beta-Si3N4, B incorporated on the Si sublattice adjacent to C incorporated on the Si sublattice, Cs-symmetric defect, net charge +1 by HSE06 at r²SCAN's lattice (remark: further local modes may be missing) → mean distance from C to 3 N neighbours (for the defect's C) 1.389 Å, mean distance from B to 4 N neighbours (for the defect's B) 1.581 Å